First-principles data

Within PET-OMAD-S (machine-learned potential), the (110) surface plane of monoclinic CaPSe3 [P21/c] (film 9.0 angstroms in thickness) is found to have a surface energy σ of 0.49 J m-2.
Within optB88-vdW, the (110) surface plane of cubic AuMoTi2 [Fm-3m] (film 11.1 angstroms in thickness) (remark: doubtful: it includes the strain energy of another functional's geometry) is found to have a surface energy σ of 2.10 J m-2.
The (110) surface plane of tetragonal Rh4IrNb5 [P4/mmm] (film 4.0 angstroms in thickness) was studied in GAM (remark: doubtful: it includes the strain energy of another functional's geometry), where its surface energy σ equals 2.73 J m-2.
Within r2SCAN+SOC, the (110) surface plane of tetragonal ZnAuYLa [P4mm] (film 7.7 angstroms in thickness) is found to have a surface energy σ of 0.98 J m-2.
The (101) surface plane of tetragonal Al3ZnCo2 [P4/mmm] (film 5.5 angstroms in thickness) was studied in r²SCAN (remark: doubtful: it includes the strain energy of another functional's geometry), where its surface energy σ equals 2.05 J m-2.
Within PBEsol, the (100) surface plane of tetragonal Sc2Ca2Sb2P [I4/mmm] (film 4.8 angstroms in thickness) is found to have a surface energy σ of 0.67 J m-2.
Within HSE06, the (11-20) surface plane of rhombohedral In2Ni2Mg3 [R-3m] (film 11.2 angstroms in thickness) (remark: doubtful: it includes the strain energy of another functional's geometry) is found to have a surface energy σ of 1.03 J m-2.
Within SevenNet-0 (machine-learned potential), the (001) surface plane of tetragonal manganese disilicide [I4/mmm] (film 11.0 angstroms in thickness) is found to have a surface energy σ of 1.37 J m-2.
Within HSE06, the (100) surface plane of tetragonal LiNaTe [P4/nmm] (film 11.2 angstroms in thickness) is found to have a surface energy σ of 0.40 J m-2.
The (100) surface of LaScPt2Zn [I-4m2] (4.1 Å film) was studied in PBEsol, where its surface energy σ equals 1.30 J m-2.
Within PBEsol, the (100) surface of NbSiSb [P4/nmm] (9.1 Å film) is found to have a surface energy σ of 1.85 J m-2.
The (10-11) surface plane of rhombohedral AgPt [R-3m] (film 9.6 angstroms in thickness) was studied in EAM (force field), where its surface energy σ equals 1.59 J m-2.
The (11-20) surface plane of hexagonal yttrium selenide fluoride [P63/mmc] (film 9.9 angstroms in thickness) was studied in rev-vdW-DF2 (remark: doubtful: it includes the strain energy of another functional's geometry), where its surface energy σ equals 0.98 J m-2.
Within HISS, the (110) surface plane of tetragonal Pb4GeTe5 [I4] (film 14.2 angstroms in thickness) (remark: doubtful: it includes the strain energy of another functional's geometry) is found to have a surface energy σ of 0.23 J m-2.
The (10-11) surface plane of hcp nickel [P63/mmc] (film 9.4 angstroms in thickness) was studied in EAM (force field), where its surface energy σ equals 1.76 J m-2. When Ni (Fm-3m) is measured, the mean surface energy is 2.28 J/m² (crystal-vapor).
Within r²SCAN, the (100) surface plane of tetragonal SnY5Se4 [I4/m] (film 4.6 angstroms in thickness) is found to have a surface energy σ of 0.88 J m-2.